DFT results

The F_{P} defect in zinc blende indium monophosphide (space group #216) (1×10²⁰ cm⁻³ defects in the +2 charge state, F displaced from the lattice site on relaxation, without phonon–carrier scattering) was studied in PBEsol (partly with r2SCAN force constants) + T-matrix and Boltzmann transport (remark: the same calculation in r2SCAN missed its lab check on dopants that give free carriers; rough, as an atom is too loosely held to be harmonic), where its lattice thermal conductivity κL at 300 K in the mass-only approximation for defect scattering equals 49.9 W/(m·K).